{"formula": "HfTa2C3 (001) surface", "sg": "Immm", "case": "4.8 Å thick layer", "xc": "r2SCAN+rVV10", "calculated band gap [eV]": 0.0}
{"formula": "Ir3Pt", "sg": "P63/mmc", "xc": "LDA", "DOS near EF (about ±0.2 eV) [states/eV per atom]": 1.517}